DFT results

r2SCAN predicts that trigonal Ti2CBr2 in #164 (spin-orbit: if heavy) has a resistivity at 300 K of a square wire 8 nm wide in r2SCAN, with any correction for spin-orbit coupling of 43.4 μΩ cm.
r2SCAN gives tetragonal niobium silicide Nb3Si2 in #127 a resistivity at 300 K of a square wire 8 nm wide in r2SCAN, with any correction for spin-orbit coupling of 49.3 μΩ cm, a Drude lifetime of the electrons at 300 K in r2SCAN, with any correction for spin-orbit coupling of 6.5 fs, a phonon-limited resistivity at 77 K by Ziman's formula in r2SCAN, with any correction for spin-orbit coupling of 5.76 μΩ cm, a plasma energy in r2SCAN, with any correction for spin-orbit coupling of 4.08 eV, a rise of the phonon-limited resistivity with temperature at 300 K in r2SCAN, with any correction for spin-orbit coupling of 0.379 % per K and a ratio of the highest to the lowest resistivity by direction in r2SCAN, with any correction for spin-orbit coupling of 2.29.
r2SCAN predicts that B2 TiRu in #221 (spin-orbit: if heavy) has a resistivity at 300 K of a square wire 8 nm wide in r2SCAN, with any correction for spin-orbit coupling of 25.9 μΩ cm.
r2SCAN predicts that MAX-phase Ti2GaC (spin-orbit: if heavy) has a resistivity at 300 K of a square wire 8 nm wide in r2SCAN, with any correction for spin-orbit coupling of 19.2 μΩ cm.